Simulation summary

When ZrPdAl in P6_3/mmc, no. 194 is calculated with rev-vdW-DF2, the energy of formation is -0.68 eV per atom.
We ran r²SCAN+D3(BJ)-ATM on K2Li2SnTe4 in C222, no. 21 (remark: without LO-TO splitting) and found that its top optical phonon is 342 cm⁻¹.
We ran HSE06 on CaNi2Al in R-3m, no. 166 (on the lattice of CaNi2Ga) and found that its computed band gap is 0.00 eV.
We ran GGA-PBEsol on Hg2Zn4TeSSe4 in C2, no. 5 (+2.4% shear strain between [100] and [010]) and found that its lowest optical phonon at the zone centre (negative if imaginary) is 23.16 cm⁻¹.
We ran r²SCAN on GaNbO4 (gallium niobate) in Cmcm, no. 63 (remark: without LO-TO splitting) and found that its top optical phonon is 916 cm⁻¹.
We ran r²SCAN on LiVF6 in C2/m (+1.2% uniaxial strain along [001]) and found that its volume is 12.8 Å³ per atom.
We ran PET-MAD-S 1.6 (machine-learned potential) on RbBa2TlI6 in R3, no. 146 and found that its lowest optical phonon at the zone centre (negative if imaginary) is 19.46 cm⁻¹.
We ran HSE06 on SrZrF6 (strontium hexafluorozirconate) in Fm-3m, no. 225 and found that its computed band gap is 9.35 eV.
When La7In in Fm-3m (+4.5% uniaxial strain along [110]) is calculated with GGA-PBEsol, the volume is 32.3 Å³ per atom.
We ran WC on VTiSi in P4/nmm, no. 129 (on the lattice of ZrTiSi) and found that its computed band gap is 0.00 eV.
We ran HSE06+D3 on ZrSnBr8 in P2, no. 3 (remark: without LO-TO splitting) and found that its top optical phonon is 287 cm⁻¹.
We ran rVV10 on SiSSe in C2/m, no. 12 (at 2 GPa) (remark: without LO-TO splitting) and found that its top optical phonon is 547 cm⁻¹.
We ran MACE-MPA-0 (machine-learned potential) on LuWO4 in P2/c, no. 13 (+1.6% biaxial strain in the (010) plane) and found that its lowest optical phonon at the zone centre (negative if imaginary) is 76.25 cm⁻¹.
When CdZn2STe2 in I-4m2 is calculated with GGA-PBEsol, the elastic Debye temperature is 216.2 K.
When Na2TaBiO6 in R3 is calculated with GGA-PBEsol, the hole mass (harmonic mean over directions) is 3.735 m_e, the shear modulus (Hill average) is 67.28 GPa, the Young's modulus (Hill average) is 172.0 GPa, the elastic constant C11 is 236.0 GPa and the elastic constant C12 is 69.66 GPa.
We ran r²SCAN+rVV10 on HfIrCo4 in F-43m, no. 216 (remark: doubtful: the average over energy may be far from the value at the Fermi level itself, and can even change the other way) and found that its density of states within about 0.2 eV of the Fermi level is 0.866 states/eV per atom and its spin polarisation near the Fermi level is -43.93 %.
We ran GGA-PBEsol on AsTeS in C2/m and found that its energy of formation is -0.04 eV per atom.
We ran GGA-PBEsol on ordered K0.5Na0.5AgC2N2 in P2/m, no. 10 (at 4 GPa) (remark: without LO-TO splitting) and found that its top optical phonon is 2177 cm⁻¹.
We ran SevenNet-0 (machine-learned potential) on Ba3Ti2O7 in Fmm2, no. 42 and found that its volume is 15.0 Å³ per atom.
When CaPt3B in P4mm, no. 99 is calculated with GGA-PBEsol, the lowest optical phonon at the zone centre (negative if imaginary) is 95.63 cm⁻¹, the resistivity from phonons at 300 K (in the basal plane) is 23.17 μΩ cm, the resistivity from phonons at 300 K (along c) is 23.05 μΩ cm, the electron-phonon coupling constant λ is 0.445 and the electrons' mean free path at 300 K is 7.790 nm.
When ReAgF6 in R-3 is calculated with GGA-PBEsol, the net moment is 0.25 μB per atom.
When SrCuZnGa2 in I-4m2, no. 119 is calculated with r²SCAN+SOC, the volume is 19.5 Å³ per atom.
We ran r²SCAN on Ca2SnO4 (calcium orthostannate) in Pnma, no. 62 (remark: without LO-TO splitting) and found that its top optical phonon is 682 cm⁻¹.
When Zn2AlNO2 in Cmc2_1, no. 36 is calculated with r²SCAN-L, the computed band gap is 2.00 eV.
When MgYSn2 in P4/mmm (+1.5% shear strain between [001] and [110]) is calculated with PET-OMat-S (machine-learned potential), the energy relative to the unstrained cell is 0.428 meV/atom and the shear stress is 0.362 GPa.
We ran r²SCAN on ordered In0.5Al0.5BSb2 in Pmm2, no. 25 and found that its energy of formation is 0.27 eV per atom.
When scheelite-type calcium molybdate is calculated with r²SCAN, the lattice constant a is 5.226 Å, the lattice constant c is 11.38 Å, the density is 4.274 g/cm³, the mean distance to the nearest neighbour is 1.888 Å, the shortest distance from Mo to its first shell of neighbours is 1.776 Å and the longest distance from Mo to its first shell of neighbours is 1.776 Å. In experiments on it, a = 5.24, c = 11.46 Å (H0_4) and the density is 4.35 g/cm³ (tetragonal, 298 K).
When Sn2PtWS3Se5 in Pm, no. 6 is calculated with r²SCAN+rVV10 (remark: doubtful: it relaxed to a cell whose proportions differ from the given one's by over 8%), the bulk modulus is 33 GPa.
We ran HSE06 on Ca2InSbO6 in C2/m, no. 12 (remark: without LO-TO splitting) and found that its top optical phonon is 760 cm⁻¹.
When ordered Sn0.25Si0.625Ge0.125 in Pm, no. 6 is calculated with HSE06, the Vickers hardness (empirical estimate) is 7.838 GPa, the longitudinal speed of sound in a polycrystal is 6.067 km/s, the transverse speed of sound in a polycrystal is 3.637 km/s and the elastic Debye temperature is 416.3 K.
We ran GW (G0W0 from r²SCAN) on CaOsRuO6 in P312, no. 149 (on the lattice of SrOsRuO6) and found that its computed smallest direct gap is 0.427 eV.
When WNbS2Se2 in P-6m2, no. 187 is calculated with rVV10 (remark: without LO-TO splitting), the top optical phonon is 391 cm⁻¹.